DFT results

## LuPd₂Ga₂ (I4/mmm)
HSE06 results
remark: doubtful: it includes the strain energy of another functional's geometry
E_form: -0.85 eV/atom

## RbCsHgTe (F4̄3m)
r²SCAN results
directional harmonic mean hole mass ⟨1/mh*⟩⁻¹: 0.980 m0

## Cs₄Sr₄AsPBi₂ (I4mm)
HSEsol results
lowest zone-centre optic mode frequency (negative when imaginary): 18.66 cm^-1

## Nb₃Mo₅ (P4̄m2)
GGA-PBEsol results
elastic constant C33: 432.2 GPa
elastic constant C44: 76.51 GPa
ν (Hill average): 0.323
polycrystalline longitudinal sound velocity: 6.177 km s⁻¹
S-wave velocity of the polycrystalline material: 3.160 km s⁻¹
Debye temperature from elastic constants: 418.1 K

## Sc₃InO₆ (R3̄)
r2SCAN+D3(BJ) results
static dielectric constant ε0: 14.0

## GaPO4 (F-43m)
r²SCAN results
E_form: -2.23 eV/atom
experimental value: GaPO4 (trigonal, P3121): formation enthalpy = -1413 kJ/mol

## Zn2SSe (P-4m2)
HSE06 results
computed Eg (direct): 2.681 eV

## YLuTa2O8 (C2)
r²SCAN results
lowest zone-centre optic mode frequency (negative when imaginary): 107.6 cm^-1
mean clamped-ion dielectric constant: 4.346
mean long-wavelength refractive index: 2.085

## GeTe2 (Fdd2)
r²SCAN results
unit-cell edge length a: 13.58 Å
unit cell dimension b: 25.95 Å
unit cell dimension c: 7.813 Å
crystal density: 4.746 g/cm^3
mean nearest-neighbor separation: 2.595 Å
shortest bond length from Ge to its first coordination sphere: 2.588 Å

## SrZn₂InSi (I4mm)
PET-OMat-S (machine-learned potential) results
remark: without LO-TO splitting
highest-frequency Γ mode without LO–TO splitting: 272 cm^-1

## Sr₃Sc₂O₆ (I4/mmm), -1.2% equibiaxial strain in (001)
GGA-PBEsol results
remark: without LO-TO splitting
highest-frequency Γ mode without LO–TO splitting: 665 cm^-1

## Ti₂RhC (P6₃/mmc), in the unit cell of V₂RhC
GGA-PBEsol results
phonon-limited basal-plane resistivity at 300 K: 9.369 μΩ·cm
e-ph resistivity at 300 K (I ∥ c): 20.30 μΩ·cm
electron-phonon mass enhancement parameter λ: 0.220
electronic mean free path ℓ at 300 K: 11.84 nm